Computed values

Q: What does DFT-r2SCAN give for the cerium zirconium antimonide CeZrSb (space group I4/mmm)?
A: The D_calc is 7.09 g/cm^3, the energy above the convex hull of competing phases is 48 meV per atom, the E_coh is 4.96 eV atom⁻¹ and the density of states at the Fermi energy is 0.83 per eV per atom.

Task: estimate the DFT-PBE result for the manganese iron silicide Mn2FeSi (space group F-43m).
Answer: formation enthalpy -0.34 eV atom⁻¹

Task: estimate the r2SCAN+U result for Li3Mn4O8 (space group R-3m).
Answer: maximum local magnetic moment 3.40 μB, μ_0M_s 0.73 T and energetic preference for ferromagnetism over the lowest-lying alternative ordering -56 meV per magnetic atom

Q: What does GW (G0W0@r2SCAN) give for rubidium germanium tribromide (space group R3m) (start: r²SCAN)?
A: The theoretical energy gap is 1.87 eV.
Experimentally, RbGeBr3 (perovskite) has a band gap of 2.74 eV.

Task: estimate the DFT-HSE06 result for ZrNCl (space group R-3m).
Answer: magnetization M 0.00 μ_B/atom

Q: What does DFT-r2SCAN give for intermetallic TiMnCo3Sn2 (space group R3m)?
A: The magnetization M is 0.00 μ_B/atom.

Task: estimate the DFT-PBE result for thallium bismuth disulfide (space group R-3m).
Answer: formation enthalpy -0.43 eV atom⁻¹

Q: What does DFT-r2SCAN give for RbLaTc2O6 (space group Pmma)?
A: The formation enthalpy is -2.29 eV atom⁻¹.

Q: What does DFT-PBE give for the sodium strontium phosphide NaSrP (space group P-62m)?
A: The D_calc is 3.06 g/cm^3, the energy above the convex hull of competing phases is -70 meV per atom and the E_coh is 2.88 eV atom⁻¹.

Q: What does r2SCAN+U give for CaFe3O6 (space group C2/m)?
A: The maximum local magnetic moment is 3.94 μB, the μ_0M_s is 0.37 T and the energetic preference for ferromagnetism over the lowest-lying alternative ordering is -4 meV per magnetic atom.

Q: What does DFT-r2SCAN give for TiS (space group P-6m2)?
A: The bulk modulus K is 149 GPa.

Task: estimate the DFT-r2SCAN result for the cesium bismuth sulfide CsBiS2 (space group R-3m).
Answer: formation enthalpy -0.90 eV atom⁻¹

Task: estimate the GW (G0W0@r2SCAN) result for the cesium barium bromide CsBaBr3 (space group Cmcm) (start: r²SCAN).
Answer: theoretical energy gap 7.27 eV

Task: estimate the r2SCAN+D4 result for Hg7O6F2 (space group C2).
Answer: magnetization M 0.00 μ_B/atom

Q: What does DFT-PBE give for NaBH4 (space group Cc)?
A: The modulus of rigidity is 5 GPa and the elastic modulus (E) is 13 GPa.

Task: estimate the DFT-HSE06 result for sodium iodide (space group F-43m).
Answer: theoretical energy gap 4.77 eV
Experimentally, NaI (Fm-3m) has a band gap of 5.89 eV.